DFT results

* Nb₂VO₅ (P2₁, no. 4): r2SCAN+U maximum local magnetic moment 2.08 μ_B, μ0M 0.00 T, FM stabilisation energy against the most favourable competing order -67 meV per magnetic atom
* CoAlB (Amm2): r2SCAN maximum local magnetic moment 0.79 μ_B, μ0M 0.00 T, modulus of the electron spin polarization P(EF) 0.00 %, FM stabilisation energy against the most favourable competing order -6 meV per magnetic atom
* CaTiF₄ (R3̄m, no. 166): r2SCAN+U (remark: the magnetic order is undecided) maximum local magnetic moment 1.48 μ_B, μ0M 0.31 T, FM stabilisation energy against the most favourable competing order 0.0 meV per magnetic atom
* Au₃Ru₂Mo₃O₁₅ (P3, no. 143): r2SCAN maximum local magnetic moment 1.26 μ_B, μ0M 0.00 T, FM stabilisation energy against the most favourable competing order -7.3 meV per magnetic atom